crystal, symmetry, theory, remark, ΔHf [eV atom⁻¹]
ZnHgCd2Se4, Cm, r²SCAN+D4, doubtful: it includes the strain energy of another functional's geometry, -0.62
In3PtRh2Mg3, P-62m, MS2, -, -0.47
SnHfCd2O6, R3, LDA, -, -2.41
Al2In4As3Sb3, P3m1, vdW-DF2, -, -0.25
VRhCo4, F-43m, MACE-MPA-0 (machine-learned potential), -, -0.06
InAlGa4As2Sb4, C2, LDA, doubtful: it includes the strain energy of another functional's geometry, -0.16
Ca4HgO5, I4/m, LAK, -, -2.66
AlLuIn2Se4S2, P1, LDA, doubtful: it includes the strain energy of another functional's geometry, -0.94
BeCN2, I-42d, PBEsol, -, -0.49
Ca3Cd2Cu2As4, P-3m1, vdW-DF-cx, doubtful: it includes the strain energy of another functional's geometry, -0.71
SnGeSiN4, Imma, vdW-DF-cx, doubtful: it includes the strain energy of another functional's geometry, -0.26
MgNaSb, F-43m, MACE-MPA-0 (machine-learned potential), -, -0.43